DFT results

hybrid DFT (HSE06) predicts that ordered Ba0.5Sr0.5LaNO in No. 160 (30% unlike-species pairs, R3m ordering) has an atomic volume of 19.2 Å^3/atom.